FeOF (iron oxyfluoride) (#31) by r2SCAN+U and HSE06 -> clamped-ion dielectric permittivity ε(∞) 4.19, ionic permittivity 9.80, real part of the refractive index 2.05, birefringence Δn 0.300, optical reflectivity at photon energies below Eg 0.118, electronic polarisability 4.08 Å³ per formula unit
NiCO₄ (#4) by DFT-HSE06 -> clamped-ion dielectric permittivity ε(∞) 2.99, real part of the refractive index 1.73, birefringence Δn 0.145, optical reflectivity at photon energies below Eg 0.071, electronic polarisability 5.98 Å³ per formula unit
α′-aluminum hydride by DFT-HSE06 -> clamped-ion dielectric permittivity ε(∞) 3.56, real part of the refractive index 1.89, birefringence Δn 0.026, optical reflectivity at photon energies below Eg 0.094, electronic polarisability 4.29 Å³ per formula unit
Ruddlesden-Popper Sr₃Fe₂O₆ by DFT-HSE06 -> clamped-ion dielectric permittivity ε(∞) 4.21, real part of the refractive index 2.05, birefringence Δn 0.154, optical reflectivity at photon energies below Eg 0.119, electronic polarisability 18.8 Å³ per formula unit